Simulation summary

When Mg solute at the (11-24)[1-100] symmetrical tilt grain boundary in hcp Ru (area per solute atom of 0.65 nm²) is calculated with RPBE (remark: the same calculation in r2SCAN missed its lab check), the segregation energy from a substitutional site in bulk Ru (negative if bound) (most stable site) is -1.01 eV.
We ran r²SCAN on iron at the coincidence interface joining Ru(0001) to β-Si3N4(0001) (Γ = 1/1.58 atoms/nm², 25:3 interface supercell, twisted by 30°, Si3N4 lattice strained 2.6% and 2.6%) (remark: not checked against measurements; an idealized interface, with no sites tried inside the Si3N4) and found that its segregation energy from a substitutional site in bulk Ru (negative if bound) (most stable site) is -0.63 eV.